First-principles data

| Compound | Space group | Case | Theory | Remark | Formation energy from the elements [eV/atom] |
|---|---|---|---|---|---|
| CaZnSn | Pnma, No. 62 | - | MACE-MPA-0 (machine-learned potential) | - | -0.51 |
| W2SeTe3 | Cm, No. 8 | 2D sheet, 1 ML | r2SCAN+rVV10 | - | -0.12 |
| HfZrTiTeSe5 | Cm, No. 8 | - | LDA | doubtful: it includes the strain energy of another functional's geometry | -1.21 |
| Ru2PtGa3 | P4/mmm, No. 123 | - | HSE06 | doubtful: it includes the strain energy of another functional's geometry | -0.61 |